Computed values

reaction Mo(CH2CHCH2)Cp(CO)2* + O* → Mo(CH2CHCH2)Cp(CO)* + CO2* on Mo(321) precovered with 10.8 O per nm², 1.67 nm² cell
functional: rev-vdW-DF2
remark: this method missed its lab check on clean surfaces' barriers; the barrier may be far too high, as the path may not begin at the reactant's lowest pose; the layer rearranges into a higher form than its reference, and a lower one may exist; the clean surface was searched harder than the layer; only an estimate, as no saddle converged; it binds differently on the clean surface; the clean surface's cell may differ in width
transition-state energy relative to that on the clean surface, both referenced to the gas phase: 5.60 eV